Calculated properties

Formula & Symmetry & Theory & Result \\
\hline
O8 Sr3 Ta2 & C2/c, No. 15 & r²SCAN & mean Sr Bader volume 17.4 Å^3; mean Ta Bader volume 9.8 Å^3; mean O Bader volume 15.9 Å^3 \\
P3 Pd7 Sc1 Sr2 & I-4m2, No. 119 & r²SCAN & cell volume per atom 17.9 Å³ per atom \\
Rh2 Si1 Sr1 & Pmmn, No. 59 & r²SCAN & N(E_F) 0.41 per eV per atom \\
Au4 Sb1 & I4/m, No. 87 & r²SCAN & avg. Bader charge (Au) -0.16 e; avg. Bader charge (Sb) 0.65 e \\